At the LDA level, Br substituting for Cl in Cs2SeF2Cl4 (I4/mmm) (1 in 16) shows a calculated widest band gap in the vicinity of the Fermi level of 2.558 eV and a calculated highest occupied to lowest unoccupied eigenvalue gap of 2.558 eV.
At the HISS level, delafossite CuLaO2 shows a calculated widest band gap in the vicinity of the Fermi level of 4.376 eV and a calculated highest occupied to lowest unoccupied eigenvalue gap of 4.376 eV.
According to HSE06, Al2Ga4P5As (P3m1) has a calculated widest band gap in the vicinity of the Fermi level of 2.041 eV and a calculated highest occupied to lowest unoccupied eigenvalue gap of 2.041 eV.
According to HSE06, N substituting for O (site 3 of 7) in GeSi4O10 (Cm) (1 in 20) has a calculated widest band gap in the vicinity of the Fermi level of 3.105 eV, a calculated highest occupied to lowest unoccupied eigenvalue gap of 3.105 eV, a total magnetic moment per cell of 1 μB and a maximum local spin moment of 0.618 μB.
At the HSE06 level, C on the N site (next to 1 Ge and 3 Sc) in ZnSc6GeN8 (P-42m) (1 in 16) shows a calculated widest band gap in the vicinity of the Fermi level of 1.714 eV, a calculated highest occupied to lowest unoccupied eigenvalue gap of 1.714 eV, a total magnetic moment per cell of 1 μB and a maximum local spin moment of 0.495 μB.
At the N12 level, the neutral As vacancy (site 3 of 3) in Al6InP4As3 (R3m) (42-atom cell) (remark: doubtful: the moment doesn't fit the electron count, so bands are partly filled on this k-mesh) shows a calculated widest band gap in the vicinity of the Fermi level of 0.438 eV and a calculated highest occupied to lowest unoccupied eigenvalue gap of 0.000 eV.
According to TASK, the neutral K vacancy in CaKAs (P4/nmm) (24-atom cell) has a calculated widest band gap in the vicinity of the Fermi level of 3.281 eV and a calculated highest occupied to lowest unoccupied eigenvalue gap of 0.000 eV.
According to HSE06, a neutral Mn vacancy in Mn2Cr3FeO8 (R-3m) (28-atom cell) (remark: doubtful) has a calculated widest band gap in the vicinity of the Fermi level of 1.251 eV.